VMnIr2 in P4/mmm, #123 was studied in r2SCAN, where its density equals 14.74 g/cm³, its E_compound − E_competing phases equals 16 meV atom⁻¹, its atomization energy per atom equals 6.06 eV atom⁻¹ and its DOS at E_F equals 0.79 per eV per atom.
Within r2SCAN, AlAsO4 in P3121 is found to have a density of 3.34 g/cm³, an E_compound − E_competing phases of -91 meV atom⁻¹ and an atomization energy per atom of 5.15 eV atom⁻¹. Experiment gives it a density of 3.25 g/cm³ (trigonal, 298 K).
Rb2Ti2O5 in C2/m, #12 was studied in r2SCAN, where its density equals 3.85 g/cm³, its E_compound − E_competing phases equals -12 meV atom⁻¹ and its atomization energy per atom equals 5.69 eV atom⁻¹.
Within r²SCAN+U, LiNiPtO4 in Imma, #74 is found to have a density of 7.29 g/cm³.
Ge9As2Te9 in R3m, #160 was studied in r²SCAN+rVV10, where its density equals 5.89 g/cm³, its E_compound − E_competing phases equals 16 meV atom⁻¹, its atomization energy per atom equals 3.31 eV atom⁻¹ and its DOS at E_F equals 0.08 per eV per atom.
Within PBE, Cr6Be7 in R-3m, #166 is found to have a density of 5.09 g/cm³, an E_compound − E_competing phases of 48 meV atom⁻¹, an atomization energy per atom of 4.05 eV atom⁻¹ and a DOS at E_F of 0.53 per eV per atom.
Within r2SCAN, BeSiF6 in Imm2, #44 is found to have a density of 2.77 g/cm³, an E_compound − E_competing phases of 94 meV atom⁻¹ and an atomization energy per atom of 5.05 eV atom⁻¹.
Within PBE, TaWAl in P3m1, #156 is found to have a density of 13.03 g/cm³, an E_compound − E_competing phases of 127 meV atom⁻¹, an atomization energy per atom of 6.73 eV atom⁻¹ and a DOS at E_F of 0.31 per eV per atom.
Within r2SCAN, Cu2HgSe2 in P21/c, #14 is found to have a density of 7.45 g/cm³, an E_compound − E_competing phases of 23 meV atom⁻¹ and an atomization energy per atom of 2.84 eV atom⁻¹.
BaPbVI6 in R3, #146 was studied in PBE, where its density equals 4.52 g/cm³, its E_compound − E_competing phases equals 38 meV atom⁻¹ and its atomization energy per atom equals 2.97 eV atom⁻¹.
Li5Fe3Si2O10 in C2 was studied in r²SCAN+U, where its density equals 4.06 g/cm³ and its E_compound − E_competing phases equals 109 meV atom⁻¹.
CsPF6 in R-3m was studied in r²SCAN+rVV10, where its density equals 3.65 g/cm³, its E_compound − E_competing phases equals 6 meV atom⁻¹ and its atomization energy per atom equals 4.28 eV atom⁻¹.
Ca3Al in Cmcm, #63 was studied in PBE, where its density equals 1.76 g/cm³, its atomization energy per atom equals 2.39 eV atom⁻¹ and its DOS at E_F equals 0.96 per eV per atom. Experimentally, Ca3Al (amorphous) has a density of 1.8 g/cm³.
Within r²SCAN+U, NaMoO2 in R-3m, #166 is found to have a density of 5.35 g/cm³ and an E_compound − E_competing phases of -82 meV atom⁻¹.
Within r2SCAN, SrTaO2N in P4/mbm, #127 is found to have a density of 8.05 g/cm³ and an atomization energy per atom of 6.67 eV atom⁻¹.
Within r2SCAN, BaGeF4 in P4/nmm, #129 is found to have a density of 4.95 g/cm³, an E_compound − E_competing phases of 84 meV atom⁻¹ and an atomization energy per atom of 4.78 eV atom⁻¹.
Within r²SCAN+rVV10, Ag2SnCl6 in P-31c, #163 is found to have a density of 4.16 g/cm³ and an atomization energy per atom of 2.94 eV atom⁻¹.
Within r2SCAN, Os8Al9 in I4/mmm, #139 is found to have a density of 12.75 g/cm³, an E_compound − E_competing phases of 34 meV atom⁻¹, an atomization energy per atom of 6.19 eV atom⁻¹ and a DOS at E_F of 0.59 per eV per atom.
RbKLiAlF6 in F-43m, #216 was studied in r2SCAN, where its density equals 3.60 g/cm³, its E_compound − E_competing phases equals 15 meV atom⁻¹ and its atomization energy per atom equals 4.67 eV atom⁻¹.
LaMn2Pt3 in P6/mmm, #191 was studied in r2SCAN, where its density equals 12.45 g/cm³, its E_compound − E_competing phases equals 81 meV atom⁻¹, its atomization energy per atom equals 5.42 eV atom⁻¹ and its DOS at E_F equals 0.41 per eV per atom.
Within PBEsol, Pb2HgF6 in P31c, #159 is found to have a density of 8.97 g/cm³.
Ba3HfRe2O9 in P-3m1, #164 was studied in r2SCAN, where its density equals 8.99 g/cm³ and its atomization energy per atom equals 6.31 eV atom⁻¹.
inverse Heusler Fe2NiAl was studied in r2SCAN, where its density equals 7.07 g/cm³, its E_compound − E_competing phases equals 50 meV atom⁻¹, its atomization energy per atom equals 4.68 eV atom⁻¹ and its DOS at E_F equals 0.31 per eV per atom.
Within r2SCAN, Gd3Pt2AuBi3 in P3m1, #156 is found to have a density of 11.83 g/cm³, an E_compound − E_competing phases of 55 meV atom⁻¹, an atomization energy per atom of 4.71 eV atom⁻¹ and a DOS at E_F of 0.45 per eV per atom.
Within r2SCAN, CsRb2BiF6 in R3 is found to have a density of 4.55 g/cm³, an E_compound − E_competing phases of 10 meV atom⁻¹ and an atomization energy per atom of 3.80 eV atom⁻¹.
Within r2SCAN, FeVO3 in R-3 is found to have a density of 5.16 g/cm³, an E_compound − E_competing phases of 0 meV atom⁻¹, an atomization energy per atom of 5.76 eV atom⁻¹ and a DOS at E_F of 0.21 per eV per atom.
Within PBE, SrRu3Rh3As4 in P-6m2 is found to have a density of 9.45 g/cm³, an atomization energy per atom of 5.13 eV atom⁻¹ and a DOS at E_F of 0.44 per eV per atom.
Within r2SCAN, Be2PF in R-3m, #166 is found to have a density of 2.18 g/cm³, an E_compound − E_competing phases of 140 meV atom⁻¹ and an atomization energy per atom of 4.35 eV atom⁻¹.
Within r²SCAN+rVV10, CuCl in Pnnm, #58 is found to have a density of 4.42 g/cm³ and an atomization energy per atom of 3.29 eV atom⁻¹. Measurements on CuCl (F-43m) find a cohesive energy of 143 kcal/mol (four-coordinate structure). Measurements on CuCl (nantokite, F-43m) find a density of 4.14 g/cm³ (measured specific gravity).
Pa2Ru2Sn in I4/mmm, #139 was studied in r2SCAN, where its density equals 11.71 g/cm³, its E_compound − E_competing phases equals 210 meV atom⁻¹, its atomization energy per atom equals 6.14 eV atom⁻¹ and its DOS at E_F equals 0.72 per eV per atom.
Within r2SCAN, Sc3TaOs2Cu in I4mm, #107 is found to have a density of 10.06 g/cm³, an atomization energy per atom of 6.14 eV atom⁻¹ and a DOS at E_F of 0.41 per eV per atom.
Within PBE, PbMnO3 in P63/mmc, #194 is found to have a density of 8.42 g/cm³, an E_compound − E_competing phases of 11 meV atom⁻¹ and an atomization energy per atom of 4.68 eV atom⁻¹.